Simulation summary

r2SCAN on PBEsol geometries run on TiSi2 (Fddd), randomly placed Pd atoms on Ti sites, 11.9 per 100 lattice sites, or 36% of the Ti sites finished: approximate Ti share of the projected DOS at the Fermi level = 55 %, approximate Si share of the projected DOS at the Fermi level = 26 %, approximate Pd share of the projected DOS at the Fermi level = 20 %
RPBE on rescaled rev-vdW-DF2 geometries run on outward N diffusion at Ir(100), nitrogen at 1.7 atoms per nm², moving from its lowest energy minimum at depths of 2.15 to 4.3 Å to its lowest at depths up to 2.15 Å (remark: not checked against measurements; the real surface reconstructs, unlike this one; the saddle leads to a state with a displaced host atom; not the effective barrier, as the route passes a lower minimum that would trap the atom) finished: saddle-point energy relative to the initial site, ZPE not included = 1.48 eV
r2SCAN on HSE06 geometries run on c-BN, Cu incorporated on the B sublattice, charge -1, spin 1/2, about Cs symmetry, nucleus: N with 3 B at 1.49 to 1.51 Å and 1 Cu at 1.82 Å, 1.82 Å from the atom with the most spin finished: e²Qq/h (¹⁴N) = -1.88 MHz, spin density integrated over the atom's Voronoi cell = 0.072 electrons
binary-encounter-Bethe (BEB) theory on G0W0 levels//ωB97X-D3(BJ) run on gaseous MoH2F3, name: trifluorodihydridomolybdenum (remark: not checked against measurements) finished: peak total electron-impact ionisation cross-section = 9.04 Å², electron energy at which the ionization cross section peaks = 102 eV